First-principles data

Sr2Ni4GeSi (P-3m1) was studied in r2SCAN, where its a equals 4.053 Å, its c lattice constant equals 10.49 Å, its density equals 5.682 g/cc, its mean nearest-neighbor separation equals 2.508 Å and its shortest nearest-neighbor distance equals 2.364 Å.

Sc₂PdAu (P4/mmm, tetragonal) was studied in r2SCAN, where its a equals 3.337 Å and its c lattice constant equals 6.692 Å.

a Ti₆SnSb₂(101̄0) slab (P6̄2m, hexagonal) (6.2 Å thin film) was studied in LDA, where its workfunction equals 4.09 eV.

Within TM, silicon replacing germanium in ZnGePAs (I2₁2₁2₁, orthorhombic) (1-in-8 replacement) (remark: doubtful: it includes the strain energy of another functional's geometry) is found to have a substitution energy of -0.29 eV.

Within PET-OMat-S (machine-learned potential), La₂Pt₂Si₃Ge (Amm2, orthorhombic) is found to have a K0 of 109 GPa.

Within r2SCAN, a MnAuCuAl(1 1 0) slab (F4̄3m, cubic) (4.3 Å thin film) (remark: doubtful: it includes the strain energy of another functional's geometry) is found to have a surface energy σ of 1.19 J/m^2.

Within AM05, Pb₄SeTeS₂ (Cmmm, orthorhombic) is found to have a mean atomic volume of 28.6 Å³/atom.

Within BEEF-vdW, Ca2CoIn8 (P4/mmm) is found to have a density of states within about 0.4 eV of the Fermi energy of 0.484 states/eV per atom.